formula & space group & case & theory & DOS within ~0.4 eV of EF [states/eV per atom] \\
\hline
AuZnGa intermetallic & P31m, No. 157 & indium on the gold site (next to 6 Ga and 3 Zn), on 1 of 9 sublattice sites & GGA-PBEsol & 0.315 \\
MoAs & P63/mmc & P substituting for As, 25% P & SCAN & 0.428 \\
TaSi₃C₄ & P3m1, No. 156 & scandium on the tantalum site, on 1 of 4 sublattice sites & GGA-PBE & 0.179 \\
PtInAl intermetallic & I4̄m2, No. 119 & biaxially strained by +3.6% in the (001) plane & GGA-PBE & 0.391 \\